First-principles data

Q: What does r²SCAN give for Al₃VO₁₂H₁₂ (space group P1, triclinic) (remark: the magnetic order is undecided)?
A: The largest atom-resolved magnetic moment is 1.55 μ_B, the spontaneous magnetization is 0.12 T and the energetic preference for ferromagnetism over the lowest-lying alternative ordering is 0.0 meV per magnetic atom.

Q: What does r²SCAN+U give for Ni₃LiO₄ (space group C2/m, monoclinic)?
A: The largest atom-resolved magnetic moment is 1.66 μ_B, the spontaneous magnetization is 0.17 T and the energetic preference for ferromagnetism over the lowest-lying alternative ordering is -48 meV per magnetic atom.